DFT results

crystal & space group & system & functional & remark & result \\
\hline
ordered Mg0.5Zn0.5Se & P-4m2 & As incorporated on the Se sublattice, an ordered alloy & r2SCAN+rVV10 with HSE06 band edges & this method missed its lab check on levels & zero-phonon energy for electron capture at a centre of charge 0 1.71 eV; lattice relaxation energy for electron capture by the 0 charge state 0.47 eV; mean energy of the phonons coupled to electron capture by a center of charge 0 29 meV; lower bound on the Huang–Rhys factor S for electron capture in charge state 0 16.3; classical barrier for nonradiative electron capture in the 0 charge state 0.83 eV; emission bandwidth at 300 K for electron capture by a center of charge 0 0.38 eV \\
ordered Mg0.25Zn0.75Se & P-43m & Nb incorporated on the Zn sublattice, an ordered alloy & DD-RSH-CAM & - & zero-phonon energy for electron capture at a centre of charge +2 2.57 eV; lattice relaxation energy for electron capture by the +2 charge state 0.35 eV; mean energy of the phonons coupled to electron capture by a center of charge +2 28 meV; lower bound on the Huang–Rhys factor S for electron capture in charge state +2 12.6; classical barrier for nonradiative electron capture in the +2 charge state 3.49 eV; vertical emission energy for radiative electron capture by the +2 state 2.22 eV \\
α-quartz germanium(IV) oxide & P3121 & vanadium incorporated on the Ge sublattice & DD-RSH-CAM & this method missed its lab check on levels & zero-phonon energy for electron capture at a centre of charge +1 4.33 eV; lattice relaxation energy for electron capture by the +1 charge state 1.40 eV; mean energy of the phonons coupled to electron capture by a center of charge +1 121 meV; lower bound on the Huang–Rhys factor S for electron capture in charge state +1 11.6; classical barrier for nonradiative electron capture in the +1 charge state 1.53 eV; vertical emission energy for radiative electron capture by the +1 state 2.93 eV \\
ordered Ga0.75Al0.25P & P-43m & Ir incorporated on the Ga sublattice, an ordered alloy & r2SCAN with HSE06 band edges & a lower state may be missing & zero-phonon energy for electron capture at a centre of charge +1 1.51 eV; lattice relaxation energy for electron capture by the +1 charge state 0.24 eV; mean energy of the phonons coupled to electron capture by a center of charge +1 28 meV; lower bound on the Huang–Rhys factor S for electron capture in charge state +1 8.5; classical barrier for nonradiative electron capture in the +1 charge state 1.68 eV; emission bandwidth at 300 K for electron capture by a center of charge +1 0.27 eV \\
diarsenic triselenide (As2Se3) & C2/m & Pd incorporated on the As sublattice, on the 4i site with 3 Se neighbours at a mean 2.47 Å & DD-RSH-CAM & this method missed its lab check on levels & ZPL energy for hole capture by the -2 charge state 0.48 eV; lattice relaxation energy for hole capture by the -2 charge state 0.90 eV \\
silicon carbodiimide nitride (Si2CN4) & Aea2 & Ag incorporated on the Si sublattice & r2SCAN with HSE06 band edges & - & zero-phonon energy for electron capture at a centre of charge -1 3.32 eV; lattice relaxation energy for electron capture by the -1 charge state 0.49 eV; mean energy of the phonons coupled to electron capture by a center of charge -1 105 meV; classical barrier for nonradiative electron capture in the -1 charge state 4.14 eV; emission bandwidth at 300 K for electron capture by a center of charge -1 0.54 eV \\
rhombohedral LaAlO3 & R-3c & interstitial Ru & DD-RSH-CAM & a lower state may be missing; this method missed its lab check on levels & zero-phonon energy for electron capture at a centre of charge +2 3.62 eV; lattice relaxation energy for electron capture by the +2 charge state 1.11 eV; mean energy of the phonons coupled to electron capture by a center of charge +2 75 meV; lower bound on the Huang–Rhys factor S for electron capture in charge state +2 14.8; classical barrier for nonradiative electron capture in the +2 charge state 1.41 eV; vertical emission energy for radiative electron capture by the +2 state 2.51 eV \\
rhombohedral lithium metaniobate & R3c & K incorporated on the Li sublattice & r2SCAN with HSE06 band edges & the carriers may be the host's own; a charge may not be stable & zero-phonon energy for electron capture at a centre of charge +4 3.35 eV; lattice relaxation energy for electron capture by the +4 charge state 2.45 eV \\
ordered In0.5Al0.5P & P-4m2 & Bi incorporated on the Al sublattice & r2SCAN with HSE06 band edges & - & zero-phonon energy for electron capture at a centre of charge +1 1.36 eV; lattice relaxation energy for electron capture by the +1 charge state 0.20 eV; mean energy of the phonons coupled to electron capture by a center of charge +1 39 meV; lower bound on the Huang–Rhys factor S for electron capture in charge state +1 5.1; classical barrier for nonradiative electron capture in the +1 charge state 1.73 eV; emission bandwidth at 300 K for electron capture by a center of charge +1 0.26 eV \\
stibnite diantimony trisulfide & Pnma & Nb incorporated on the Sb sublattice, on the 4c site with 5 S neighbours at a mean 2.70 Å & DD-RSH-CAM & - & ZPL energy for hole capture by the +1 charge state 0.96 eV; lattice relaxation energy for hole capture by the +1 charge state 0.36 eV; avg. phonon energy (h⁺ capture at q = +1) 29 meV; lower-bound estimate of the Huang–Rhys parameter S for hole trapping in charge state +1 12.4; classical barrier for nonradiative hole capture in charge state +1 0.25 eV; peak emission energy E_em for hole capture at charge +1 (if radiative) 0.60 eV \\
ordered Mg0.75Cd0.25Te & P-43m & Ga incorporated on the Mg sublattice, an ordered alloy & DD-RSH-CAM & a charge may not be stable; this method missed its lab check on levels & ZPL energy for hole capture by the 0 charge state 2.53 eV; lattice relaxation energy for hole capture by the 0 charge state 0.51 eV; avg. phonon energy (h⁺ capture at q = 0) 18 meV; lower-bound estimate of the Huang–Rhys parameter S for hole trapping in charge state 0 28.8; classical barrier for nonradiative hole capture in charge state 0 1.99 eV; peak emission energy E_em for hole capture at charge 0 (if radiative) 2.02 eV \\
ordered PbZr0.5Ti0.5O3 & R3m & Ag incorporated on the Ti sublattice & HSE06 & a charge may not be stable & zero-phonon energy for electron capture at a centre of charge -2 2.63 eV; lattice relaxation energy for electron capture by the -2 charge state 1.52 eV; mean energy of the phonons coupled to electron capture by a center of charge -2 55 meV; classical barrier for nonradiative electron capture in the -2 charge state 0.21 eV; vertical emission energy for radiative electron capture by the -2 state 1.12 eV; emission bandwidth at 300 K for electron capture by a center of charge -2 0.77 eV \\